DFT results

We ran transition-state theory on optB88-vdW//r2SCAN+rVV10 on bis(ethylcyclopentadienyl)ruthenium adsorbed on a full inhibitor layer of butanethiol (bound by BuSH → C4H9S* + ½ H2; 5.3 per nm²), less one molecule per cell, on tungsten (110) surface with an ordered (2×1) oxygen adlayer in three-fold hollows at half-monolayer coverage (1.70 nm² surface unit cell) (remark: not checked against measurements; the reference layer relaxed to a lower form; with estimated vibrations) and found that its Arrhenius parameter Ea of molecular desorption at 250 °C is 0.81 eV, its log10(k_des/s⁻¹) for molecular desorption at 150 °C is 8.6, its log10(k_des/s⁻¹) for molecular desorption at 250 °C is 10.4 and its log10(k_des/s⁻¹) for molecular desorption at 350 °C is 11.7.

When MoO2Cl2 adsorbed on a full inhibitor layer of 3-hexyne (bound by hexyne + H* → C6H11*; 2.5 per nm²), less one molecule per cell, on OH-terminated amorphous HfO2 (6.7 OH nm⁻²) (1.19 nm² surface unit cell) is calculated with transition-state theory on HSE06-D3(BJ)//r2SCAN+rVV10 (remark: not checked against measurements; one patch of a glass that a learned potential made; with estimated vibrations), the Arrhenius parameter Ea of molecular desorption at 400 °C is 0.97 eV, the log10(k_des/s⁻¹) for molecular desorption at 250 °C is 8.5, the log10(k_des/s⁻¹) for molecular desorption at 400 °C is 10.6 and the log10(k_des/s⁻¹) for molecular desorption at 550 °C is 11.9.

We ran transition-state theory on optB88-vdW//r2SCAN+rVV10 on H2 adsorbed on TiN(111) with the next layer's N sites all occupied by O, H on one in three O, and the product of MoOCl4 reacting at O-H* to give O-MoOCl3* and HCl (0.93 nm² surface unit cell) (remark: not checked against measurements; the precursor's own reaction is doubtful) and found that its Arrhenius parameter Ea of molecular desorption at 250 °C is 0.02 eV, its log10(k_des/s⁻¹) for molecular desorption at 150 °C is 12.4, its log10(k_des/s⁻¹) for molecular desorption at 250 °C is 12.5, its log10(k_des/s⁻¹) for molecular desorption at 350 °C is 12.5 and its log10(k_des/s⁻¹) for molecular desorption at 450 °C is 12.5.

When (cyclopentadienyl)tris(dimethylamido)hafnium adsorbed on NH2-covered SiO2(101) in the α-cristobalite phase with an areal density of 4.9 NH2/nm² (1.63 nm² surface unit cell) is calculated with transition-state theory on ωB97M-V//r2SCAN+rVV10 (remark: not checked against measurements; the slab has a lower form; the surface is metastable, as it has a lower form), the Arrhenius parameter Ea of molecular desorption at 250 °C is 0.86 eV, the log10(k_des/s⁻¹) for molecular desorption at 150 °C is 8.6, the log10(k_des/s⁻¹) for molecular desorption at 250 °C is 10.6, the log10(k_des/s⁻¹) for molecular desorption at 350 °C is 11.9 and the log10(k_des/s⁻¹) for molecular desorption at 450 °C is 12.8.

We ran transition-state theory on optB88-vdW//r2SCAN+rVV10 on MoO2Cl2 adsorbed on a full inhibitor layer of butanal (bound by butanal → C4H7O* + ½ H2; 3.8 per nm²) on bare Ru(0001) (1.57 nm² cell) (remark: not checked against measurements; with estimated vibrations) and found that its Arrhenius parameter Ea of molecular desorption at 400 °C is 1.36 eV, its log10(k_des/s⁻¹) for molecular desorption at 250 °C is 4.3, its log10(k_des/s⁻¹) for molecular desorption at 400 °C is 7.2 and its log10(k_des/s⁻¹) for molecular desorption at 550 °C is 9.0.